Relaxed structures from a DFT study of an ordered monolayer of the thiol C11H24S (R-SH → RS* + H*, R = undecyl, H* on a surface anion) on bare rutile TiO2(110)

They can include metastable forms, forms that only their symmetry keeps from distorting, and reference structures, such as a clean host or a free molecule. Many lattices were held, and may come from another functional. Learned potentials proposed many of the starting structures, and made any amorphous part.

A slab (22 C, 52 H, 26 O, 2 S and 12 Ti atoms), relaxed in rev-vdW-DF2 with the first 18 atoms held:
114
Lattice="4.7614 3.4867 0 -3.8299 5.23 0 0 0 48" pbc="T T F"
H -3.136 5.734 1
H -0.756 7.477 1
H -0.01 4.998 1.433
H 2.371 6.741 1.433
O -1.346 6.812 1.391
O 1.035 8.555 1.391
O -1.915 2.615 2.001
O 0.466 4.358 2.001
Ti 0 0 3.27
Ti 2.381 1.743 3.27
O 0.441 1.895 3.27
Ti -0.725 3.487 3.27
O 2.821 3.639 3.27
O -1.89 5.078 3.27
Ti 1.656 5.23 3.27
O 0.491 6.821 3.27
O -1.915 2.615 4.538
O 0.466 4.358 4.538
O -3.806 5.207 5.301
O -1.42 6.952 5.312
O 0.051 2.451 6.545
O 2.425 4.189 6.548
Ti -0.245 7.819 6.484
Ti 0.485 4.336 6.561
O -1.448 4.502 6.585
Ti -2.688 6.03 6.584
O 0.922 6.238 6.59
Ti -1.894 2.593 6.695
O 2.382 1.76 7.855
O -3.804 5.228 7.87
O -1.865 2.566 8.58
O 0.509 4.312 8.562
Ti -1.421 6.968 9.642
Ti -0.64 3.499 9.949
O -1.832 5.096 9.912
Ti 1.641 5.16 9.918
O 0.471 6.792 9.931
O 0.494 1.864 10.027
O 2.845 3.596 9.996
Ti -3.783 5.203 9.994
O 0.485 4.358 11.107
O -1.933 2.656 11.19
H 2.327 6.742 11.837
H -1.527 6.075 12.339
S 1.09 8.413 12.363
C -2.398 6.061 13.024
H 0.998 1.845 13.057
H 2.318 4.32 13.129
S 1.74 4.989 14.156
H -1.29 4.717 14.308
C -1.953 5.595 14.414
H -0.797 2.377 14.575
H -0.354 7.034 14.67
H -2.839 5.248 14.977
C 3.273 5.205 15.129
H 3.749 4.219 15.242
C -1.259 6.697 15.212
H 1.9 2.344 15.269
H -2.309 3.289 16.371
C 2.957 5.8 16.496
H -0.144 5.428 16.569
C -0.884 6.249 16.623
H 0.158 3.165 16.828
H 2.241 5.142 17.025
H 0.553 7.825 16.988
H -1.779 5.822 17.12
H -0.031 1.518 17.448
C -0.548 2.491 17.351
H 2.741 2.966 17.532
C -0.335 7.386 17.483
H -1.373 4.015 18.647
C -0.854 3.042 18.742
H 0.806 6.163 18.855
C 0.039 6.959 18.9
H 1.092 3.908 19.127
H -1.568 2.365 19.252
H -3.33 5.084 19.276
H -0.846 6.502 19.388
C 0.383 3.214 19.621
H 0.912 2.246 19.706
H 3.609 3.67 19.818
C 0.552 8.108 19.766
H -0.483 4.702 20.93
C 0.052 3.737 21.018
H 1.71 6.891 21.125
C 0.931 7.676 21.18
H 1.98 4.624 21.437
H -0.657 3.04 21.506
H -2.46 5.815 21.58
H 0.054 7.2 21.662
C 1.273 3.919 21.918
H 1.814 2.958 22.006
H -0.285 0.882 22.132
C -3.332 5.332 22.063
H 0.353 5.384 23.209
C 0.913 4.435 23.309
H -2.157 4.103 23.389
C -2.941 4.878 23.469
H 2.806 5.382 23.736
H 0.216 3.723 23.793
H -1.578 6.52 23.913
H 0.951 7.871 23.943
C 2.118 4.661 24.219
H 2.688 3.718 24.323
C -2.45 6.015 24.362
H 0.595 1.544 24.507
H -2.146 5.65 25.357
H 1.095 6.071 25.497
C 1.738 5.179 25.607
H -1.209 2.837 25.997
H 1.119 4.418 26.119
C 2.952 5.525 26.467
H 3.611 4.65 26.596
H 2.657 5.875 27.468

A slab (22 C, 52 H, 26 O, 2 S and 12 Ti atoms), relaxed in rev-vdW-DF2 with the first 18 atoms held:
114
Lattice="4.7614 3.4867 0 -3.8299 5.23 0 0 0 48" pbc="T T F"
H -3.136 5.734 1
H -0.756 7.477 1
H -0.01 4.998 1.433
H 2.371 6.741 1.433
O -1.346 6.812 1.391
O 1.035 8.555 1.391
O -1.915 2.615 2.001
O 0.466 4.358 2.001
Ti 0 0 3.27
Ti 2.381 1.743 3.27
O 0.441 1.895 3.27
Ti -0.725 3.487 3.27
O 2.821 3.639 3.27
O -1.89 5.078 3.27
Ti 1.656 5.23 3.27
O 0.491 6.821 3.27
O -1.915 2.615 4.538
O 0.466 4.358 4.538
O -3.815 5.228 5.33
O -1.427 6.961 5.331
Ti -1.892 2.595 6.512
Ti 0.472 4.362 6.514
O 0.052 2.464 6.566
O 2.41 4.192 6.566
O -1.471 4.496 6.573
Ti -2.621 6.093 6.57
O 0.933 6.255 6.575
Ti -0.24 7.838 6.567
O 0.005 0.006 7.904
O -1.423 6.954 7.908
O -1.865 2.571 8.557
O 0.448 4.398 8.556
Ti -0.025 0.056 9.845
Ti -0.709 3.481 9.78
Ti 1.675 5.222 9.781
Ti -1.385 6.911 9.846
O 0.464 1.915 9.926
O 2.811 3.643 9.914
O -1.877 5.047 9.931
O 0.528 6.805 9.94
O -1.939 2.677 11.159
O 0.542 4.272 11.162
H 1.014 3.626 11.744
H -2.39 3.306 11.771
S 2.271 1.769 12.419
S 0.96 8.66 12.366
H 0.036 5.268 12.781
H 2.951 4.881 12.887
C 3.856 4.597 13.437
H -0.272 2.009 13.549
C -0.467 5.943 13.479
H 0.29 6.629 13.889
H -1.941 4.526 14.229
H 2.756 3.185 14.603
C -1.119 5.155 14.612
C 3.48 3.995 14.783
H -0.337 4.456 14.979
H 2.045 5.571 15.224
H 4.361 3.538 15.265
H 1.419 1.449 15.444
C 2.846 5.008 15.744
C -1.601 6.005 15.785
H -1.165 2.275 16.053
H -0.778 6.665 16.116
H 1.465 3.614 16.644
H -2.873 4.477 16.659
C 2.265 4.305 16.975
C -2.087 5.187 16.98
H 3.048 3.66 17.421
H -1.255 4.56 17.357
H 0.918 5.873 17.633
H 0.406 1.487 17.72
C 1.71 5.226 18.06
C -2.621 6.063 18.114
H 2.507 5.912 18.407
H 2.01 1.518 18.454
H 0.342 3.775 18.903
H 0.8 8.081 18.966
C 1.15 4.448 19.253
C -3.157 5.276 19.307
H 1.941 3.781 19.651
H -2.358 4.621 19.706
H -0.649 1.601 20.027
H -0.175 5.993 19.995
C 0.14 0.935 20.43
C 0.62 5.326 20.386
H 1.428 5.996 20.739
H 0.949 1.606 20.78
H -0.741 3.861 21.217
H 3.524 2.977 21.266
C 4.344 3.635 21.616
C 0.073 4.525 21.568
H 0.866 3.85 21.947
H 1.299 8.186 22.003
H -1.232 6.071 22.341
H 3.051 5.199 22.372
C -0.44 5.393 22.717
C 3.836 4.516 22.756
H -0.105 1.684 23.107
H 0.376 6.052 23.071
H -1.809 3.936 23.536
H 2.452 3.078 23.581
C 3.28 3.72 23.937
C -0.987 4.584 23.894
H 4.059 3.027 24.304
H -0.2 3.896 24.257
H -2.283 6.133 24.725
H 1.999 5.288 24.757
C 2.791 4.596 25.09
C -1.484 5.447 25.053
H -1.149 1.719 25.501
H -0.669 6.063 25.469
H 2.381 3.988 25.912
H -1.888 4.829 25.871

A slab (22 C, 52 H, 26 O, 2 S and 12 Ti atoms), relaxed in rev-vdW-DF2 with the first 18 atoms held:
114
Lattice="-6.2106 3.4867 0 -4.7614 -3.4867 0 0 0 48" pbc="T T F"
H -10.278 0.504 1
H -7.898 2.247 1
H -7.152 -0.232 1.433
H -4.771 1.511 1.433
O -8.488 1.582 1.391
O -6.107 3.325 1.391
O -6.676 -0.872 2.001
O -4.296 0.872 2.001
Ti -2.381 -1.743 3.27
O -4.321 -1.591 3.27
O -9.032 -0.152 3.27
Ti -5.486 0 3.27
Ti 0 0 3.27
O -1.94 0.152 3.27
O -6.651 1.591 3.27
Ti -3.105 1.743 3.27
O -6.676 -0.872 4.538
O -4.296 0.872 4.538
O -8.576 1.741 5.314
O -6.2 3.48 5.303
Ti -7.4 2.602 6.482
O -4.715 -1.022 6.571
O -8.605 -0.722 6.56
O -2.345 0.71 6.569
Ti -9.845 0.806 6.595
Ti -4.276 0.854 6.562
O -6.219 1.024 6.57
Ti -6.675 -0.863 6.688
O -10.95 0.006 7.879
O -8.569 1.727 7.857
O -6.683 -0.857 8.571
O -4.276 0.897 8.563
Ti -8.557 1.738 9.643
O -4.263 -1.57 9.928
Ti -5.431 0.061 9.923
Ti -3.152 1.728 9.933
Ti -4.762 -3.443 10.025
O -1.938 0.118 9.973
O -6.67 1.579 9.951
O -9.009 -0.104 10.052
O -4.28 0.881 11.095
O -6.615 -0.922 11.193
H -6.121 -1.538 11.825
S -0.301 0.15 12.391
H -3.156 -1.898 12.78
H -8.926 -0.141 12.844
C -9.677 0.599 13.168
S -5.256 0.429 13.793
H -3.154 1.558 13.933
H -2.919 -0.183 14.107
C -3.555 0.656 14.425
C -9.803 0.631 14.694
H -4.286 -2.046 14.981
H -10.265 -0.317 15.026
H -5.74 -0.035 14.967
H -7.924 1.695 14.967
H -7.811 -0.052 15.115
C -8.445 0.811 15.381
C -3.559 0.8 15.941
H -6.458 -1.6 16.151
H -4.21 1.645 16.228
H -1.521 0.14 16.261
H -4.031 -0.101 16.379
C -2.176 0.977 16.559
C -8.513 0.921 16.908
H -2.956 -1.723 17.194
H -6.652 2.006 17.158
H -9.002 0.017 17.323
H -6.481 0.259 17.28
C -7.14 1.1 17.567
C -2.247 1.073 18.082
H -7.684 -1.585 18.365
H -5.178 -1.295 18.354
H -4.974 -3.04 18.457
H -2.723 0.157 18.481
C -5.65 -2.216 18.748
C -7.19 1.196 19.094
H -5.352 2.318 19.348
H -5.143 0.573 19.446
H -7.859 2.024 19.391
H -7.657 0.279 19.503
C -5.819 1.395 19.745
C -5.735 -2.134 20.271
H -6.421 -1.315 20.556
H -3.917 -0.999 20.563
H -1.443 0.428 20.66
H -9.907 0.743 20.655
C -4.382 -1.928 20.949
C -5.877 1.476 21.272
H -8.818 -0.868 21.549
H -3.828 0.875 21.641
H -6.561 2.292 21.571
H -6.336 0.549 21.669
C -4.516 1.688 21.936
C -4.474 -1.858 22.473
H -5.17 -1.049 22.76
H -2.677 -0.698 22.799
H -4.935 -2.791 22.85
H -8.636 1.048 22.858
C -3.127 -1.641 23.164
C -4.594 1.762 23.462
H -7.542 -0.554 23.777
H -5.042 0.828 23.849
H -5.291 2.566 23.752
H -2.532 1.183 23.878
C -7.998 -1.495 24.124
C -3.22 -1.602 24.692
H -3.935 -0.814 24.993
H -3.652 -2.554 25.053
H -1.432 -0.401 25.06
H -7.362 1.332 25.128
H -8.081 -1.442 25.222
C -1.874 -1.361 25.376
H -1.978 -1.333 26.472

A slab (22 C, 54 H, 39 O, 2 S and 18 Ti atoms), relaxed in rev-vdW-DF2 with the first 27 atoms held:
135
Lattice="-8.5913 1.7433 0 1.4492 -6.9734 0 0 0 48" pbc="T T F"
H -6.449 -4.726 1
H -4.068 -2.983 1
H -1.687 -1.239 1
H -3.322 -5.462 1.433
H -0.941 -3.719 1.433
O -4.658 -3.648 1.391
O -2.277 -1.905 1.391
H -7.152 -0.232 1.433
O -8.488 1.582 1.391
O -0.466 -4.358 2.001
O -6.676 -0.872 2.001
O -4.296 0.872 2.001
O -5.202 -5.382 3.27
Ti -1.656 -5.23 3.27
O -2.821 -3.639 3.27
Ti -4.761 -3.487 3.27
Ti 0.725 -3.487 3.27
O -6.701 -3.335 3.27
O -0.441 -1.895 3.27
Ti -2.381 -1.743 3.27
O -4.321 -1.591 3.27
Ti -5.486 0 3.27
Ti 0 0 3.27
O -1.94 0.152 3.27
O -0.466 -4.358 4.538
O -6.676 -0.872 4.538
O -4.296 0.872 4.538
O -4.732 -3.506 5.291
O -2.33 -1.747 5.31
O 0.007 -0.034 5.311
Ti -3.505 -2.591 6.449
Ti -5.985 -4.414 6.475
O -7.094 -2.775 6.529
O -4.719 -1.038 6.526
O -0.891 -6.268 6.552
Ti -0.451 -4.382 6.58
O -2.389 -4.226 6.57
O -0.006 -2.481 6.594
Ti -6.653 -0.891 6.594
Ti -4.278 0.858 6.596
O -6.209 1.014 6.57
Ti -1.159 -0.886 6.738
O -4.744 -3.478 7.817
O -7.109 -5.212 7.88
O -2.392 -1.756 7.891
O -0.434 -4.418 8.542
O -6.615 -0.899 8.55
O -4.256 0.799 8.567
Ti -4.743 -3.499 9.584
Ti -7.837 -1.785 9.729
O -5.157 -5.369 9.933
Ti -1.668 -5.31 9.941
O -2.827 -3.699 9.859
O -6.652 -3.315 9.879
O -0.406 -1.913 9.863
Ti -5.396 0.003 9.95
Ti -2.329 -1.816 9.96
O -4.302 -1.659 10.022
O -1.879 0.116 10.046
Ti -7.099 -5.231 10.051
O -0.446 -4.338 11.125
O -4.277 0.857 11.115
O -6.733 -0.85 11.157
H -0.942 -3.652 11.728
H -7.197 -0.261 11.812
H -3.892 -3.812 12.181
S -6.669 -5.18 12.391
S -2.07 -2.214 12.352
H -4.751 -1.359 12.467
H -0.425 -6.458 12.781
C -3.564 -3.079 12.942
H -5.621 -2.631 13.311
C -4.665 -2.084 13.287
C 0.471 -6.463 13.418
H 0.762 -4.321 13.38
H -3.265 -3.675 13.822
H -5.285 0.58 13.956
C 0.632 -5.124 14.127
H -1.098 -0.302 14.153
H -1.509 -4.92 14.383
H -6.509 -0.582 14.472
C -4.479 -1.322 14.597
H -3.455 -0.905 14.657
C -5.503 -0.19 14.722
H -7.054 -3.389 14.759
H -0.536 -2.673 14.849
C -0.591 -4.828 14.998
H -4.892 -4.591 15.503
H -4.582 -2.018 15.453
C -0.539 -3.444 15.645
H -0.674 -5.602 15.786
H -7.585 1.181 15.865
H -2.66 -3.314 16.072
C -5.562 0.454 16.106
C -5.156 -5.405 16.208
H 0.418 -3.332 16.191
H -1.699 -1.029 16.445
H -4.565 0.853 16.378
C -1.698 -3.184 16.606
H -5.792 -0.328 16.858
H -6.039 -2.89 17.029
C -1.659 -1.796 17.244
H -7.311 -4.076 17.346
H -1.69 -3.954 17.402
C -5.303 -4.835 17.619
C -6.332 -3.709 17.715
H -3.766 -1.707 17.724
H -0.687 -1.654 17.755
H -1.331 -6.371 18.028
H -4.321 -4.466 17.972
C -2.797 -1.548 18.234
H -7.039 1.322 18.312
H -7.208 -1.202 18.494
H 0.096 -4.113 18.808
C -2.773 -0.147 18.844
H -2.749 -2.303 19.045
C -6.504 -3.143 19.124
C -7.523 -2.004 19.188
H -4.894 -0.024 19.239
H -1.818 0.003 19.385
H -2.463 -4.698 19.541
H -5.526 -2.785 19.501
H -6.818 -3.954 19.812
C -3.944 0.132 19.785
C -2.478 -5.429 20.371
H 0.139 -2.356 20.596
C -7.706 -1.424 20.589
H -3.94 -0.609 20.609
H -4.621 -5.263 20.741
H -1.534 -5.277 20.927
H -6.759 -1.014 20.976
C -3.669 -5.14 21.283
H 0.544 -3.941 21.296
H -3.639 -4.112 21.677
H -3.685 -5.829 22.144

A slab (22 C, 54 H, 39 O, 2 S and 18 Ti atoms), relaxed in rev-vdW-DF2 with the first 27 atoms held:
135
Lattice="7.142 5.2301 0 -3.8299 5.23 0 0 0 48" pbc="T T F"
H -3.136 5.734 1
H -0.756 7.477 1
H 1.625 9.221 1
H -0.01 4.998 1.433
H 2.371 6.741 1.433
O -1.346 6.812 1.391
H 4.751 8.485 1.433
O 1.035 8.555 1.391
O 3.415 10.299 1.391
O -1.915 2.615 2.001
O 0.466 4.358 2.001
O 2.846 6.102 2.001
Ti 0 0 3.27
Ti 2.381 1.743 3.27
O 0.441 1.895 3.27
Ti -0.725 3.487 3.27
Ti 4.761 3.487 3.27
O 2.821 3.639 3.27
O -1.89 5.078 3.27
Ti 1.656 5.23 3.27
O 5.202 5.382 3.27
O 0.491 6.821 3.27
Ti 4.037 6.973 3.27
O 2.871 8.565 3.27
O -1.915 2.615 4.538
O 0.466 4.358 4.538
O 2.846 6.102 4.538
O -1.432 6.97 5.292
O 0.969 8.728 5.305
O 3.31 10.443 5.309
Ti -0.197 7.877 6.447
Ti -2.676 6.053 6.478
O 0.038 2.459 6.556
Ti -1.903 2.612 6.589
O 2.422 4.206 6.559
Ti 0.48 4.349 6.606
O -1.455 4.504 6.551
O 4.794 5.948 6.574
Ti 2.851 6.105 6.579
O 0.918 6.246 6.552
O 3.303 7.992 6.559
Ti 2.144 9.595 6.73
O -1.426 6.964 7.814
O -3.789 5.232 7.877
O 0.937 8.694 7.881
O -1.919 2.631 8.561
O 0.476 4.356 8.557
O 2.835 6.14 8.561
Ti 2.389 1.754 9.582
Ti 4.053 6.958 9.75
O 0.49 1.892 9.926
Ti -0.663 3.542 9.939
Ti 4.764 3.495 9.942
O 2.793 3.614 9.855
O -1.841 5.086 9.903
O 5.223 5.389 9.882
Ti 1.614 5.207 9.951
O 0.479 6.831 9.96
O 2.904 8.581 10.029
Ti -3.781 5.228 10.06
O 0.485 4.351 11.114
O 2.906 6.052 11.166
O 5.272 7.781 11.171
H 3.399 5.369 11.748
H 5.693 7.153 11.819
H -0.67 6.902 12.117
S 4.455 3.72 12.314
S 0.171 0.403 12.403
H 2.165 3.043 12.715
H 3.405 8.462 12.698
C 3.143 2.541 12.802
H -1.406 4.012 13.381
C 3.572 9.309 13.378
H 1.631 6.739 13.76
H 0.526 5.364 13.899
C -2.238 3.944 14.105
H 2.734 9.331 14.094
H 4.882 7.001 14.167
C -0.416 7.29 14.225
C 0.78 6.344 14.348
H -1.328 6.79 14.601
H -2.112 4.783 14.814
H 0.001 2.531 14.93
H 3.576 2.941 14.869
C 4.987 7.85 14.872
H 3.126 5.264 15.385
C -0.844 2.481 15.645
H 4.131 7.773 15.573
H 1.829 4.108 15.731
H 6.299 5.551 15.77
C 1.203 6.17 15.806
C 2.249 5.085 16.039
H 1.585 7.138 16.186
H -0.727 3.348 16.326
H 0.31 5.941 16.423
C -0.746 1.188 16.453
H 1.415 1.172 16.551
H 5.537 6.352 17.15
C 0.557 1.074 17.244
H 4.552 3.944 17.16
H 3.926 9.371 17.328
H 3.175 2.902 17.541
C 2.698 5.011 17.499
C 3.657 3.863 17.807
H 3.17 5.973 17.784
H 0.636 1.93 17.942
C -3.14 4.998 18.027
H 1.804 4.918 18.147
H -0.978 4.99 18.111
H 3.146 10.128 18.722
C -1.832 4.896 18.811
H -1.803 2.734 18.911
H 2.063 7.894 18.955
C 4.091 3.823 19.271
H 0.648 6.928 19.384
H 4.602 4.773 19.528
H -1.752 5.757 19.504
C -1.695 3.595 19.602
H 0.466 3.568 19.631
C 1.173 7.876 19.613
H 3.191 3.784 19.917
H -2.531 3.515 20.322
H -0.331 1.293 20.446
C -0.368 3.473 20.352
H 3.392 6.619 20.789
H -0.264 4.327 21.048
C -0.235 2.159 21.123
C 1.624 7.865 21.074
H 1.938 5.715 21.257
H 2.179 8.799 21.288
C 2.49 6.655 21.421
H 0.74 2.082 21.631
H 0.733 7.887 21.728
H -1.023 2.068 21.889
H 2.816 6.674 22.473

A slab (22 C, 54 H, 39 O, 2 S and 18 Ti atoms), relaxed in rev-vdW-DF2 with the first 27 atoms held:
135
Lattice="-8.5913 1.7433 0 1.4492 -6.9734 0 0 0 48" pbc="T T F"
H -6.449 -4.726 1
H -4.068 -2.983 1
H -1.687 -1.239 1
H -3.322 -5.462 1.433
H -0.941 -3.719 1.433
O -4.658 -3.648 1.391
O -2.277 -1.905 1.391
H -7.152 -0.232 1.433
O -8.488 1.582 1.391
O -0.466 -4.358 2.001
O -6.676 -0.872 2.001
O -4.296 0.872 2.001
O -5.202 -5.382 3.27
Ti -1.656 -5.23 3.27
O -2.821 -3.639 3.27
Ti -4.761 -3.487 3.27
Ti 0.725 -3.487 3.27
O -6.701 -3.335 3.27
O -0.441 -1.895 3.27
Ti -2.381 -1.743 3.27
O -4.321 -1.591 3.27
Ti -5.486 0 3.27
Ti 0 0 3.27
O -1.94 0.152 3.27
O -0.466 -4.358 4.538
O -6.676 -0.872 4.538
O -4.296 0.872 4.538
O -7.108 -5.218 5.311
O -4.765 -3.506 5.321
O -2.37 -1.744 5.293
Ti -1.164 -0.848 6.407
O -2.386 -4.2 6.544
Ti -3.615 -2.663 6.528
O -0.89 -6.262 6.575
Ti -0.457 -4.352 6.602
O -7.11 -2.779 6.572
O -0.012 -2.462 6.552
O -4.717 -1.027 6.568
Ti -6.67 -0.875 6.602
O -6.241 1.012 6.573
Ti -5.899 -4.336 6.674
Ti -4.288 0.869 6.677
O -2.333 -1.773 7.813
O -4.732 -3.483 7.88
O -8.587 1.727 7.906
O -2.871 -6.049 8.556
O -0.459 -4.345 8.562
O -6.681 -0.884 8.56
Ti -2.374 -1.735 9.582
Ti -8.554 1.731 9.775
Ti -1.567 -5.185 9.884
O -4.258 -1.557 9.894
Ti -5.547 -0.058 9.875
O -1.968 0.118 9.873
O -5.205 -5.374 9.983
O -2.817 -3.608 10.007
O -6.673 -3.369 10.034
O -0.477 -1.881 10.023
Ti -7.857 -1.743 10.036
Ti -4.722 -3.468 10.149
O -0.461 -4.399 11.119
O -6.641 -0.868 11.103
O -4.273 0.851 11.18
H -3.856 0.284 11.856
H -2.306 -3.355 12.371
S -4.723 -3.247 12.495
S -0.547 0.07 12.471
H -0.143 -2.271 12.703
H -6.711 -4.327 12.941
H -6.49 0.493 13.132
C -3.03 -3.314 13.199
C -0.028 -1.424 13.397
H -3.026 -5.431 13.571
H -2.887 -2.366 13.747
H -0.676 -4.502 13.867
C -7.209 0.374 13.959
C -2.821 -4.505 14.133
H -7.009 -1.773 14.088
H -0.762 -1.547 14.209
H -4.753 -0.85 14.558
H -7.105 1.261 14.613
C -1.4 -4.543 14.702
C -6.901 -0.896 14.753
H -2.705 0.286 14.92
H -3.559 -4.47 14.954
H 1.032 -5.727 15.348
H -1.226 -3.638 15.315
C -5.505 -0.902 15.369
C -1.12 -5.786 15.549
H -5.367 -3.044 15.611
H -7.652 -1.015 15.557
H -5.367 0.011 15.98
H -3.081 -2.115 16.089
C 0.282 -5.804 16.158
C -5.24 -2.135 16.232
H -1.872 -5.861 16.358
H -0.996 -0.979 16.384
H 0.418 -4.898 16.78
H -5.864 -5.2 16.851
C -3.857 -2.146 16.879
H -6.012 -2.197 17.022
C -0.878 -0.07 17.007
H -3.744 -4.284 17.206
H -3.723 -1.216 17.464
C -6.629 -5.306 17.643
H -1.452 -3.287 17.602
C -3.602 -3.351 17.786
H -7.903 -0.482 17.82
H -1.643 -0.154 17.802
H -6.521 -4.414 18.289
H -5.628 0.477 18.294
C -2.208 -3.353 18.408
C -7.784 0.411 18.465
H -4.365 -3.376 18.587
H -2.027 -5.494 18.678
H 0.234 -4.44 19.026
H -2.081 -2.436 19.014
C -6.39 0.392 19.093
C -1.901 -4.572 19.278
H -6.246 -1.755 19.291
H 0.048 -1.432 19.263
H -4.815 -5.683 19.728
H -3.932 -0.817 19.762
C -0.488 -4.532 19.858
C -6.108 -0.86 19.926
H -2.639 -4.64 20.099
H -1.647 0.295 20.142
H -0.375 -3.608 20.455
C -4.709 -0.884 20.54
C -0.118 -5.74 20.716
H -6.864 -0.939 20.728
H 0.917 -5.665 21.088
H -4.533 -1.811 21.108
H -4.56 -0.035 21.226
H -0.783 -5.831 21.59

A slab (22 C, 54 H, 39 O, 2 S and 18 Ti atoms), relaxed in rev-vdW-DF2 with the first 27 atoms held:
135
Lattice="7.142 5.2301 0 -3.8299 5.23 0 0 0 48" pbc="T T F"
H -3.136 5.734 1
H -0.756 7.477 1
H 1.625 9.221 1
H -0.01 4.998 1.433
H 2.371 6.741 1.433
O -1.346 6.812 1.391
H 4.751 8.485 1.433
O 1.035 8.555 1.391
O 3.415 10.299 1.391
O -1.915 2.615 2.001
O 0.466 4.358 2.001
O 2.846 6.102 2.001
Ti 0 0 3.27
Ti 2.381 1.743 3.27
O 0.441 1.895 3.27
Ti -0.725 3.487 3.27
Ti 4.761 3.487 3.27
O 2.821 3.639 3.27
O -1.89 5.078 3.27
Ti 1.656 5.23 3.27
O 5.202 5.382 3.27
O 0.491 6.821 3.27
Ti 4.037 6.973 3.27
O 2.871 8.565 3.27
O -1.915 2.615 4.538
O 0.466 4.358 4.538
O 2.846 6.102 4.538
O 2.369 1.735 5.314
O 4.776 3.498 5.296
O -3.801 5.25 5.322
Ti 3.559 2.608 6.417
Ti 6.01 4.407 6.514
O 0.904 6.255 6.537
O 3.293 8.004 6.535
O 0.04 2.464 6.584
O 2.423 4.206 6.576
Ti 0.469 4.359 6.617
O -1.461 4.522 6.562
O 4.789 5.941 6.581
Ti 2.842 6.116 6.605
Ti -1.914 2.624 6.681
Ti -2.658 6.085 6.66
O 0.97 8.671 7.814
O -3.822 5.218 7.89
O -1.42 6.974 7.899
O 2.805 6.174 8.544
O -1.934 2.666 8.564
O 0.446 4.382 8.56
Ti 4.755 3.516 9.584
Ti 2.391 1.76 9.778
O 2.86 3.68 9.828
Ti -0.664 3.561 9.917
O 5.166 5.373 9.852
Ti 3.96 6.946 9.889
O 0.454 1.896 9.985
O -1.886 5.118 10
Ti 7.125 5.239 10.031
Ti 1.66 5.253 10.014
O 0.481 6.893 10.027
O 2.842 8.604 10.014
O 0.484 4.349 11.11
O 2.877 6.103 11.107
O 5.246 7.805 11.18
H 5.643 7.129 11.8
H 2.222 8.366 12.338
S 2.461 2.41 12.436
S 6.913 5.396 12.427
H 0.705 6.493 12.691
H 1.35 1.782 12.923
H -0.984 4.691 13.073
C 2.488 9.048 13.161
C -0.146 6.654 13.371
H 4.487 8.311 13.439
H 5.407 4.048 13.739
H 2.907 6.371 13.713
C -0.667 5.334 13.911
C 3.567 8.404 14.037
H 1.313 4.499 14.103
H 0.198 7.301 14.195
H -0.302 2.618 14.464
H -1.56 5.513 14.536
C 3.158 7.026 14.568
C 0.415 4.64 14.733
H 5.159 6.232 14.796
H 3.808 9.077 14.881
H 3.536 4.328 15.146
H 2.24 7.12 15.177
C -0.025 3.294 15.296
C 4.247 6.355 15.411
H 1.972 2.509 15.55
H 0.722 5.3 15.568
H 0.347 0.612 15.903
H -0.944 3.426 15.897
C 3.823 5 15.98
C 1.052 2.636 16.153
H 4.535 7.023 16.246
H 1.985 9.417 16.237
H 2.904 5.129 16.584
H 0.368 7.521 16.612
C 0.633 1.289 16.732
C 4.897 4.328 16.838
H 1.331 3.319 16.978
H -1.2 5.722 16.977
H -0.284 1.421 17.338
H 4.316 9.064 17.344
C 0.639 8.215 17.431
C -2.116 5.859 17.584
H 5.184 5.01 17.661
H 2.637 7.439 17.712
H 3.546 3.124 18.023
H 1.005 5.536 18.086
C -2.543 4.516 18.169
C 1.713 7.569 18.307
H -0.554 3.703 18.436
H -1.829 6.542 18.406
H 4.916 7.076 18.753
H 3.68 9.886 18.768
C 1.307 6.221 18.903
C -1.476 3.845 19.032
H 3.309 5.432 19.09
H 1.978 8.264 19.127
H 1.708 3.504 19.529
H 0.407 6.352 19.533
C 5.209 7.732 19.594
C 2.415 5.56 19.726
H 0.038 1.607 19.89
H -1.198 4.52 19.865
H 4.288 7.888 20.185
C 2.016 4.21 20.318
C -0.891 1.791 20.455
H 2.719 6.242 20.541
H 5.878 6.047 20.812
H 2.85 3.749 20.872
H 1.167 4.312 21.013
H -0.625 2.392 21.34

A slab (11 C, 28 H, 26 O, 1 S and 12 Ti atoms), relaxed in rev-vdW-DF2 with the first 18 atoms held:
78
Lattice="-6.2106 3.4867 0 -4.7614 -3.4867 0 0 0 48" pbc="T T F"
H -10.278 0.504 1
H -7.898 2.247 1
H -7.152 -0.232 1.433
H -4.771 1.511 1.433
O -8.488 1.582 1.391
O -6.107 3.325 1.391
O -6.676 -0.872 2.001
O -4.296 0.872 2.001
Ti -2.381 -1.743 3.27
O -4.321 -1.591 3.27
O -9.032 -0.152 3.27
Ti -5.486 0 3.27
Ti 0 0 3.27
O -1.94 0.152 3.27
O -6.651 1.591 3.27
Ti -3.105 1.743 3.27
O -6.676 -0.872 4.538
O -4.296 0.872 4.538
O -8.578 1.74 5.313
O -6.199 3.48 5.305
Ti -7.405 2.595 6.476
O -4.713 -1.024 6.572
O -8.605 -0.723 6.56
O -2.345 0.71 6.574
Ti -9.849 0.806 6.598
Ti -4.277 0.855 6.569
O -6.219 1.025 6.562
Ti -6.677 -0.865 6.689
O -10.951 0.004 7.885
O -8.559 1.72 7.855
O -6.676 -0.843 8.571
O -4.289 0.894 8.564
Ti -8.572 1.729 9.642
O -4.259 -1.579 9.933
Ti -5.412 0.045 9.927
O -1.949 0.114 9.937
Ti -3.15 1.737 9.945
O -8.994 -0.113 10.011
Ti -0.023 0.008 10.005
O -6.666 1.6 10.015
O -4.275 0.872 11.104
O -6.597 -0.944 11.184
H -6.065 -1.58 11.786
S -4.856 -3.101 12.381
H -7.639 0.923 12.361
H -2.376 -0.343 12.78
C -1.398 -0.575 13.24
C -7.367 1.405 13.316
H -8.459 -1.14 13.47
H -6.289 1.201 13.454
H -1.413 -0.143 14.256
C -8.176 0.768 14.448
H -9.232 1.085 14.363
C -8.117 -0.76 14.452
H -7.064 -1.09 14.565
H -4.438 0.162 14.64
H -7.813 1.158 15.419
H -5.266 2.425 15.414
C -4.142 0.585 15.621
C -4.213 2.111 15.559
H -5.203 -1.977 15.8
H -3.09 0.277 15.777
H -8.67 -0.955 16.539
H -6.063 0.261 16.572
C -5.006 -0.032 16.722
C -4.904 -1.556 16.781
H -3.845 -1.847 16.92
H -1.161 -0.639 16.937
H -6.811 -1.907 17.748
H -4.71 0.395 17.702
C -5.75 -2.193 17.885
C -0.874 -0.231 17.925
H -6.024 2.976 18.068
H -5.447 -1.777 18.866
H -2.795 -0.63 18.881
C -1.729 -0.879 19.012
H -7.847 1.509 18.999
H -1.428 -0.53 20.014
